First-principles data

Compound	Space group	Case	Theory	Result	observed
NiCuAl₂	No. 225	-	DFT (PBE)	cell volume per atom 12.6 Å³/atom	-
LiSrNpN₃	No. 63	-	r2SCAN meta-GGA	magnetic moment per atom 0.00 μB per atom	-
CsBaCuF₅	No. 15	-	r2SCAN meta-GGA	theoretical minimum direct band gap 2.40 eV	-
TlMnPO4	P63	transition: Néel	r²SCAN+U fit to orders	Weiss temperature θ from a fit to spin-configuration energies -15 K	-
AuTl₂	No. 140	-	r2SCAN meta-GGA	formation enthalpy -0.04 eV/atom	-
LiTaPd₂	No. 12	spin-paired calculation	r2SCAN meta-GGA	bulk modulus K 68 GPa	-
YAuGe	No. 194	-	DFT (PBE)	formation enthalpy -0.82 eV/atom	-
MgSn2F6	P-1	-	r2SCAN meta-GGA	mass density 3.45 g/cm3; atomization energy per atom 4.31 eV/atom	-
AgAlSiTe4	I-4	-	HSE06 hybrid DFT	theoretical band gap Eg 1.91 eV	-
Ba₃Pb₄Te₅Se₂	No. 160	-	r²SCAN+rVV10	formation enthalpy -1.24 eV/atom	-
Ag3CuF6	P4/mnc	-	r2SCAN meta-GGA	mass density 6.20 g/cm3; energy relative to competing phases 15 meV per atom; atomization energy per atom 3.21 eV/atom	-
zircon-type lutetium orthovanadate	-	-	HSE06 hybrid DFT	theoretical band gap Eg 4.48 eV	band gap 3.8 eV (single crystal)
Be₃ZrS₄	No. 156	-	r2SCAN meta-GGA	magnetic moment per atom 0.00 μB per atom	-
Sr₃FeRu₂O₉	No. 123	-	r2SCAN meta-GGA	cell volume per atom 12.1 Å³/atom	-
Ta₄B₂N₃	No. 187	-	DFT (PBE)	magnetic moment per atom 0.00 μB per atom	-
LiTiCu₄	No. 216	-	r2SCAN meta-GGA	bulk modulus K 121 GPa	-